First-principles data

Compound  Symmetry  Method  Result
tetragonal CaP3Ru4  P4/mmm  r2SCAN meta-GGA  average Bader volume of Ca 12.7 Å^3; average Bader volume of Ru 16.0 Å^3; average Bader volume of P 15.4 Å^3
rhombohedral La4Mg  R-3m  r2SCAN meta-GGA  average Bader volume of La 35.6 Å^3; average Bader volume of Mg 33.0 Å^3
monoclinic CaO6RhY2  P2_1/c  r2SCAN meta-GGA  average Bader volume of Y 12.7 Å^3; average Bader volume of Ca 10.7 Å^3; average Bader volume of Rh 10.8 Å^3; average Bader volume of O 13.1 Å^3
orthorhombic C3H10ClNO3  P2_12_12_1  r2SCAN+rVV10  average Bader volume of C 7.4 Å^3; average Bader volume of H 4.0 Å^3; average Bader volume of O 18.7 Å^3; average Bader volume of N 12.6 Å^3; average Bader volume of Cl 33.6 Å^3
monoclinic AlRuTi6  C2/m  r2SCAN meta-GGA  average Bader volume of Ti 14.1 Å^3; average Bader volume of Ru 26.8 Å^3; average Bader volume of Al 18.3 Å^3
rhombohedral Br6In2PbZn  R-3  r2SCAN+rVV10  average Bader volume of Pb 25.2 Å^3; average Bader volume of Zn 11.4 Å^3; average Bader volume of In 33.3 Å^3; average Bader volume of Br 36.0 Å^3
monoclinic BaPdZn11  C2/m  r2SCAN meta-GGA  average Bader volume of Ba 24.6 Å^3; average Bader volume of Pd 19.2 Å^3; average Bader volume of Zn 15.8 Å^3
orthorhombic Ni3RuSi2  Pmc2_1  r2SCAN meta-GGA  average Bader volume of Ni 11.2 Å^3; average Bader volume of Ru 15.0 Å^3; average Bader volume of Si 10.1 Å^3
tetragonal Al8Co4Y  I4/mmm  r2SCAN meta-GGA  average Bader volume of Y 14.6 Å^3; average Bader volume of Co 21.0 Å^3; average Bader volume of Al 10.6 Å^3
Ag2HgSiSe4  I-42m  r2SCAN+rVV10  average Bader volume of Ag 23.2 Å^3; average Bader volume of Hg 26.9 Å^3; average Bader volume of Si 8.9 Å^3; average Bader volume of Se 30.3 Å^3
rhombohedral NaNpSe2  R-3m  r2SCAN+rVV10  average Bader volume of Na 9.6 Å^3; average Bader volume of Np 22.1 Å^3; average Bader volume of Se 37.5 Å^3
orthorhombic NpO3Zr  Pmc2_1  r2SCAN+U  average Bader volume of Np 18.4 Å^3; average Bader volume of Zr 11.9 Å^3; average Bader volume of O 12.3 Å^3
monoclinic Al2OP2Rb2  C2/m  r2SCAN meta-GGA  average Bader volume of Rb 26.4 Å^3; average Bader volume of Al 5.5 Å^3; average Bader volume of P 37.7 Å^3; average Bader volume of O 19.2 Å^3
Ca3RuN3  Cmcm  r2SCAN meta-GGA  average Bader volume of Ca 12.8 Å^3; average Bader volume of Ru 22.1 Å^3; average Bader volume of N 16.3 Å^3
NiRu3Ga4  Pmmm  r2SCAN meta-GGA  average Bader volume of Ni 12.3 Å^3; average Bader volume of Ru 16.2 Å^3; average Bader volume of Ga 11.0 Å^3
monoclinic C9H12N2O5  C2  r2SCAN+rVV10  average Bader volume of C 7.4 Å^3; average Bader volume of H 4.6 Å^3; average Bader volume of O 17.0 Å^3; average Bader volume of N 13.6 Å^3